First-principles data

BiO2 (space group P42/mnm) by DFT-r2SCAN -> interband ε2 (3 eV) 5.1, interband ε2 (5 eV) 3.4
ordered NbW1.5Mo1.5 (space group Immm) by DFT-r2SCAN -> interband ε2 (3 eV) 21, interband ε2 (5 eV) 24
NiPtTe4 (space group P2/m) by r2SCAN+rVV10 -> interband ε2 (3 eV) 9.7, interband ε2 (5 eV) 5.9
In4Sn2Bi (space group R-3m) by DFT-r2SCAN -> interband ε2 (0.5 eV) 204, interband ε2 (0.75 eV) 111, interband ε2 (1 eV) 66, interband ε2 (1.25 eV) 50, interband ε2 (1.5 eV) 37, interband ε2 (2 eV) 20
MgIrP (space group Pnma) by DFT-r2SCAN -> interband ε2 (3 eV) 11, interband ε2 (5 eV) 9.7
SrAgGe (space group Imm2) by DFT-r2SCAN -> interband ε2 (3 eV) 14, interband ε2 (5 eV) 4.6
Zr3Au4Zn4 (space group Immm) by DFT-r2SCAN -> interband ε2 (0.5 eV) 83, interband ε2 (0.75 eV) 53, interband ε2 (1 eV) 38, interband ε2 (1.25 eV) 25, interband ε2 (1.5 eV) 24, interband ε2 (2 eV) 20
LaPd12Bi3 (space group P4/mmm) by DFT-r2SCAN -> interband ε2 (0.5 eV) 65, interband ε2 (0.75 eV) 54, interband ε2 (1 eV) 33, interband ε2 (1.25 eV) 28, interband ε2 (1.5 eV) 26, interband ε2 (2 eV) 30
La8CuSn2 (space group C2/m) by DFT-r2SCAN -> interband ε2 (3 eV) 12, interband ε2 (5 eV) 5.4
Ni2FeAl (space group Fm-3m) by DFT-r2SCAN -> interband ε2 (0.5 eV) 20, interband ε2 (0.75 eV) 11, interband ε2 (1 eV) 7.4, interband ε2 (1.25 eV) 5.6, interband ε2 (1.5 eV) 8.2, interband ε2 (2 eV) 19
Mg6Rh2Au (space group P-3m1) by DFT-r2SCAN -> interband ε2 (3 eV) 12, interband ε2 (5 eV) 4.4
Sr2Sc2Sn2O (space group I4/mmm) by DFT-r2SCAN -> interband ε2 (0.5 eV) 17, interband ε2 (0.75 eV) 17, interband ε2 (1 eV) 13, interband ε2 (1.25 eV) 12, interband ε2 (1.5 eV) 14, interband ε2 (2 eV) 12
Zr2RhAl3 (space group R-3m) by DFT-r2SCAN -> interband ε2 (0.5 eV) 71, interband ε2 (0.75 eV) 49, interband ε2 (1 eV) 42, interband ε2 (1.25 eV) 27, interband ε2 (1.5 eV) 29, interband ε2 (2 eV) 18
La3Pd2Pt (space group Cmmm) by DFT-r2SCAN -> interband ε2 (3 eV) 8.9, interband ε2 (5 eV) 11
MgCu2In2 (space group Pmmn) by DFT-r2SCAN -> interband ε2 (3 eV) 14, interband ε2 (5 eV) 3.9
MgPtAl (space group Pnma) by DFT-r2SCAN -> interband ε2 (3 eV) 6.5, interband ε2 (5 eV) 5.4
SrHfBi2 (space group R-3m) by r2SCAN+rVV10 -> interband ε2 (3 eV) 12, interband ε2 (5 eV) 10
Ba5La3Te8 (space group R-3m) by r2SCAN+rVV10 -> interband ε2 (0.5 eV) 3.1, interband ε2 (0.75 eV) 1.2, interband ε2 (1 eV) 0.81, interband ε2 (1.25 eV) 1.8, interband ε2 (1.5 eV) 1.4, interband ε2 (2 eV) 0.65
Zr4RhIr2 (space group R-3m) by DFT-r2SCAN -> interband ε2 (3 eV) 13, interband ε2 (5 eV) 14
Mg6Ga10Al (space group P-31m) by DFT-r2SCAN -> interband ε2 (0.5 eV) 225, interband ε2 (0.75 eV) 113, interband ε2 (1 eV) 62, interband ε2 (1.25 eV) 49, interband ε2 (1.5 eV) 39, interband ε2 (2 eV) 23
Sr2PtAl3 (space group P63/mmc) by DFT-r2SCAN -> interband ε2 (0.5 eV) 44, interband ε2 (0.75 eV) 32, interband ε2 (1 eV) 26, interband ε2 (1.25 eV) 20, interband ε2 (1.5 eV) 21, interband ε2 (2 eV) 17
Ti2Sn (space group P63/mmc) by DFT-r2SCAN -> interband ε2 (3 eV) 14, interband ε2 (5 eV) 9.7
LaRu2B6 (space group Immm) by DFT-r2SCAN -> interband ε2 (3 eV) 12, interband ε2 (5 eV) 9.9
Zr3Zn11 (space group Immm) by DFT-r2SCAN -> interband ε2 (3 eV) 14, interband ε2 (5 eV) 13